Computed values

Q: What does GGA-PBEsol give for trigonal ZrCu2P2 (P-3m1)?
A: The net magnetic moment μ is 0.00 μ_B/atom.

Task: estimate the r2SCAN+U result for trigonal Na2MoF6 (P-31m) (remark: the magnetic order is undecided).
Answer: net magnetic moment μ 0.22 μ_B/atom

Task: estimate the r2SCAN meta-GGA result for orthorhombic Fe4Zn (Fmmm) (remark: the magnetic order is undecided).
Answer: net magnetic moment μ 2.11 μ_B/atom

Q: What does r2SCAN meta-GGA give for hexagonal LuRh3B2 (P6/mmm)?
A: The net magnetic moment μ is 0.00 μ_B/atom.

Task: estimate the r2SCAN meta-GGA result for quadruple perovskite calcium copper ruthenate.
Answer: net magnetic moment μ 0.25 μ_B/atom

Q: What does r2SCAN meta-GGA give for cubic MgHfF6 (Fm-3m)?
A: The net magnetic moment μ is 0.00 μ_B/atom.

Q: What does r2SCAN meta-GGA give for orthorhombic CaMg3O4 (Cmmm)?
A: The net magnetic moment μ is 0.00 μ_B/atom.

Q: What does r2SCAN meta-GGA give for orthorhombic LaPt2Ga5 (Immm)?
A: The net magnetic moment μ is 0.00 μ_B/atom.

Task: estimate the r2SCAN+rVV10 result for tetragonal Sc3InS6 (I41/amd).
Answer: net magnetic moment μ 0.00 μ_B/atom

Task: estimate the r2SCAN meta-GGA result for monoclinic Li2Sc(HPO4)(PO4) (P21).
Answer: net magnetic moment μ 0.00 μ_B/atom

Q: What does r2SCAN meta-GGA give for MnNi6As (P4/mmm)?
A: The net magnetic moment μ is 0.88 μ_B/atom.

Q: What does r2SCAN meta-GGA give for monoclinic PtTe5 (P2/m)?
A: The net magnetic moment μ is 0.00 μ_B/atom.

Task: estimate the r2SCAN+rVV10 result for PbFCl-type calcium hydride bromide.
Answer: net magnetic moment μ 0.00 μ_B/atom

Task: estimate the HSE06 hybrid DFT result for tetragonal Bi2NiO6 (P42/mnm).
Answer: net magnetic moment μ 0.00 μ_B/atom

Q: What does r2SCAN meta-GGA give for monoclinic B18H16S2 (P21/c)?
A: The net magnetic moment μ is 0.00 μ_B/atom.

Task: estimate the r2SCAN meta-GGA result for Ruddlesden–Popper antiperovskite Li7O2Br3.
Answer: net magnetic moment μ 0.00 μ_B/atom

Task: estimate the r2SCAN+U+rVV10 result for triclinic CoC4H2O4·3H2O (P-1) (remark: the magnetic order is undecided).
Answer: net magnetic moment μ 0.15 μ_B/atom

Q: What does r2SCAN meta-GGA give for rhombohedral Ag2HfTeO6 (R3)?
A: The net magnetic moment μ is 0.00 μ_B/atom.

Q: What does r2SCAN+U give for orthorhombic MgV2O5 (Pmmn)?
A: The net magnetic moment μ is 0.00 μ_B/atom.

Task: estimate the r2SCAN meta-GGA result for orthorhombic CoPSe (cobalt phosphoselenide) (Pbca).
Answer: net magnetic moment μ 0.00 μ_B/atom

Task: estimate the r2SCAN meta-GGA result for orthorhombic NaPd5Si2 (Immm).
Answer: net magnetic moment μ 0.00 μ_B/atom

Q: What does r2SCAN meta-GGA give for langasite-type La3Ga5ZrO14?
A: The net magnetic moment μ is 0.00 μ_B/atom.

Task: estimate the r2SCAN meta-GGA result for monoclinic MgBe2Se3 (Cc).
Answer: net magnetic moment μ 0.00 μ_B/atom

Q: What does r2SCAN meta-GGA give for orthorhombic Mg7SiN6 (Ibam)?
A: The net magnetic moment μ is 0.00 μ_B/atom.

Q: What does r2SCAN meta-GGA give for tetragonal TcCo4Sn6 (I-42m)?
A: The net magnetic moment μ is 0.00 μ_B/atom.

Q: What does HSE06 hybrid DFT give for rutile SnO2 (P42/mnm)?
A: The net magnetic moment μ is 0.00 μ_B/atom.

Task: estimate the r2SCAN meta-GGA result for tetragonal Ga2SiTe (I-42d).
Answer: net magnetic moment μ 0.00 μ_B/atom

Q: What does optB86b-vdW give for monoclinic Cs3Au (C2/m)?
A: The net magnetic moment μ is 0.00 μ_B/atom.

Task: estimate the r2SCAN+rVV10 result for TeF4 (P212121).
Answer: net magnetic moment μ 0.00 μ_B/atom

Task: estimate the r2SCAN meta-GGA result for cubic TlAlO2 (Fd-3m).
Answer: net magnetic moment μ 0.00 μ_B/atom

Task: estimate the r2SCAN meta-GGA result for cubic Ti3WN4 (Pm-3m).
Answer: net magnetic moment μ 0.00 μ_B/atom

Q: What does r2SCAN meta-GGA give for Cu2Cr3TiS8 (R-3m)?
A: The net magnetic moment μ is 0.58 μ_B/atom.